Calculated properties

transition-state theory on r2SCAN+rVV10 predicts that the reaction O-H* + HfCl4 → O-HfCl3* + HCl at a full inhibitor layer of trimethoxy(propyl)silane (bound by Si(nPr)(OMe)3 + H* → SiC5H13O2* + CH4O; 1.8 per nm²), less one molecule per cell, on TiN(111) covered by a complete O layer continuing the N sublattice, with H on one third of the O atoms (1.62 nm² slab cell, gas phase at 10 Pa) (remark: not checked against measurements; with estimated vibrations) has a lg(r_net / s⁻¹) per site, competing pathways excluded, T = 150 °C of 4.1, a lg(r_net / s⁻¹) per site, competing pathways excluded, T = 250 °C of 4.1 and a lg(r_net / s⁻¹) per site, competing pathways excluded, T = 350 °C of 4.1.
HSE06 ΔSCF on r2SCAN geometries gives an O atom (neighbours Zn at 1.96 Å (which has 4 O), Zn at 2.03 Å (4 O), In at 2.08 Å (3 O), Zn at 2.22 Å (5 O); 3.09 Å from the defect) at an O vacancy holding one H (charge +1; as H on metal; the missing O was bonded to 1 In, 1 Ga and 1 Zn; nearest metals In at 2.0 Å, Zn at 2.0 Å, Ga at 3.4 Å, In at 3.6 Å and Zn at 4.1 Å) in amorphous InGaZnO4 of low density (4.75 g/cm³) (remark: not checked against measurements; a learned potential made the glass; without the cell's charged background, about 0.2 eV higher per unit of positive charge) a core-electron binding energy shift ΔCEBE of O 1s from the O mean in the defect-free film of 0.28 eV.
HSE06 on r2SCAN geometries gives an O atom (bonded to 1 In, 1 Ga and 2 Zn; 3.04 Å from the defect) at an O vacancy holding two H (charge 0; as two H on metals; the missing O was bonded to 1 In, 1 Ga and 1 Zn; nearest metals Zn at 1.5 Å, Ga at 2.0 Å, In at 2.2 Å, Ga at 2.8 Å and Zn at 3.7 Å) in amorphous In-Ga-Zn oxide (In:Ga:Zn = 2:1:1) (remark: such values missed their lab check; a learned potential made the glass) an electric quadrupole coupling constant C_Q of the O-17 nucleus of -2.45 MHz.
ωB97M-V/SMD//B3LYP-D4 gives the aqueous cleavage of the Si-C bond of Si(OH)3-CH2SiH3 (a cluster model of SiC or SiCO) by OH⁻ (no further explicit waters, etchant at 1 mol/L, associative path) (remark: this method missed its lab check; with so few waters the separated reactants lie too high, so the etchant seems too reactive) an electronic complexation energy (reactant complex minus separated reactants) of -82.3 kJ mol⁻¹, an Eel(TS1, Si-O formation) − Eel(separated reactants) of -32.6 kJ mol⁻¹, a ΔEel(separated reactants → intermediate adduct) of -66.7 kJ mol⁻¹, an electronic energy of TS2 (Si-C bond cleavage and H transfer) relative to the separated reactants of 0.7 kJ mol⁻¹ and an electronic energy of the post-reaction complex with respect to the separated reactants of -153.5 kJ mol⁻¹.
LC-ωPBE-D3(BJ)/SMD//B3LYP-D4 with no outer waters gives the aqueous equilibrium [Ru(H2O)6]³⁺ + NH2OH ⇌ [Ru(NH2OH)(H2O)5]³⁺ + H2O (ligand, in any protonation state: hydroxylamine) (remark: the same calculation in ωB97M-V/SMD missed its lab check; the method's mean absolute error on like measurements is 8.8 log units) a common logarithm of the equilibrium binding constant at 25 °C of 10.9.
ωB97M-V//ωB97X-D3(BJ) gives the reactant complex of the gas-phase protolysis WH2Cp2 + HCOOH → WH2(HCOO)Cp + CpH (singlet state) (remark: not checked against measurements) an enthalpy relative to the separated reactants at 298 K of -40.8 kJ mol⁻¹.
scalar-relativistic r2SCAN predicts that an isolated pair of neutral Ag and Hg atoms (lowest electronic state found, spin-unrestricted) has a total spin squared ⟨S²⟩ at an interatomic distance of 1.5 Å of 0.76, a total spin squared ⟨S²⟩ at an interatomic distance of 1.6 Å of 0.76, a total spin squared ⟨S²⟩ at an interatomic distance of 1.8 Å of 0.76, a total spin squared ⟨S²⟩ at an interatomic distance of 2 Å of 0.76, a total spin squared ⟨S²⟩ at an interatomic distance of 2.2 Å of 0.76 and a total spin squared ⟨S²⟩ at an interatomic distance of 2.4 Å of 0.76.
r2SCAN with HSE06 band edges + a hydrogenic model with r2SCAN's band mass predicts that La incorporated on the Zn sublattice in inverse spinel zinc orthostannate [P4122] (at the 4c position, 4 × O at ⟨d⟩ = 1.99 Å, under the growth limit most favourable to the dopant (Δμ_La = -5.63 eV, Δμ_Zn = -0.48 eV, zero = pure element)) (remark: not converged with the cell's size; not checked against measurements) has a formation energy at the VBM for charge state 0 of 1.81 eV.
r2SCAN gives an O atom (neighbours Ga at 1.77 Å (which has 3 O), Ga at 1.86 Å (4 O); 2.76 Å from the defect) at an O vacancy (charge +1; the missing O was bonded to 2 Ga and 1 Zn; nearest metals Ga at 1.9 Å, Zn at 2.0 Å, Ga at 2.2 Å, Ga at 3.7 Å and Zn at 3.9 Å) in amorphous 1:3:2 indium-gallium-zinc oxide (remark: not checked against measurements; a learned potential made the glass; this form is never the stable one in HSE06) a ¹⁷O a_iso of -32.8 MHz, a ¹⁷O hyperfine coupling Axx (smallest-magnitude principal value) of -22.7 MHz, a principal ¹⁷O HFCC (middle in magnitude) of -23.5 MHz and a ¹⁷O HFC tensor principal value of greatest magnitude of -52.3 MHz.
PBEsol gives Σ3 [1-10] tilt ATGB in fcc Rh with (11 11 -1) and (115) terminating planes (remark: the same calculation in r2SCAN missed its lab check) a grain boundary formation energy of 1.030 J m-2.
HSE06-D3(BJ)//r2SCAN+rVV10 with a ωB97M-V cluster correction predicts that the etch step (*Si)SiH3 + H(g) → *Si• + SiH4(g) (H• breaking the last Si-Si back bond) on slab of Si(111) whose top-layer atoms are each capped with one H (simulation box with 1.15 nm² in-plane area) (remark: r2SCAN+rVV10 missed its lab check on barriers; no saddle was found; semilocal DFT tends to lower or remove radicals' barriers) has an overall energy barrier (largest increase from any state to a subsequent one, including desorption) of 0.24 eV.
PBEsol predicts that diffusion of Mo-site Cr via Mo vacancies in molybdenum (Mo) (path: the lowest for long-range travel) (remark: a rival form or path lies close; this method missed its lab check) has an energy barrier to migration with the cell volume changed hydrostatically by -1.5% of 1.233 eV, an energy barrier to migration with the cell volume changed hydrostatically by +1.5% of 1.232 eV, a lowest migration barrier over all orientations under -2% biaxial strain in the (110) plane of 1.124 eV, a lowest migration barrier over all orientations under +2% biaxial strain in the (110) plane of 1.136 eV, a minimum hopping barrier among orientations at ε = -1% under uniaxial stress σ ∥ [100] of 1.232 eV and a minimum hopping barrier among orientations at ε = +1% under uniaxial stress σ ∥ [100] of 1.237 eV.
RPBE + transition-state theory with r2SCAN vibrations gives the Au vacancy on Al/Au-terminated fluorite AuAl2(110) (bulk-truncated surface) (remark: the same calculation in r2SCAN missed its lab check on pure metals' adatoms; its lowest form is Al vacancy plus Al on Au's site; a lower path may exist; may depend on the cell's size; this ideal face wouldn't be stable in equilibrium) a log₁₀(D⊥ / cm² s⁻¹) of the defect at 300 °C, perpendicular to [-110] of -12.1, a log10 of the mass-transfer surface diffusivity δs·Ds in cm^3/s across [-110] at 100 °C, stoichiometric composition of -37.8, a log10 of the mass-transfer surface diffusivity δs·Ds in cm^3/s across [-110] at 300 °C, stoichiometric composition of -27.1 and a log10 of the mass-transfer surface diffusivity δs·Ds in cm^3/s across [-110] at 400 °C, stoichiometric composition of -24.2.
r2SCAN predicts that Co substituting for Si at the Σ9 (221)[1-10] symmetric tilt grain boundary in fluorite CoSi2 (substituting on the most open Si site, one antisite atom per 1.27 nm²) (remark: not checked against measurements; a lower, rearranged form isn't counted; the antisite atom relaxes over 1 Å off that site) has a ΔE_seg from a substitutional site in bulk CoSi2 (negative = attractive) of 0.23 eV.
optB88-vdW//rev-vdW-DF2 predicts that the reaction Ta(N(CH3)2)2N* → Ta(N(CH3)2)N* + N(CH3)2* on N-terminated ε-TaN(10-11) (remark: this method puts whole depositions too far uphill) has a ΔE_rxn (species adsorbed separately) of 0.42 eV.
BEEF-vdW on rescaled rev-vdW-DF2 geometries predicts that F substituting for one W atom at a depth of 2.2 Å in W(110) (remark: the same calculation in rev-vdW-DF2 missed its lab check on pure metals) has a ΔE for host + HF(g) → host with F replacing one W + ½ H2(g) + W(s) of 4.33 eV and a solute segregation energy (zero at the corresponding site 4.4 Å deep, negative where this site is more stable) of -0.56 eV.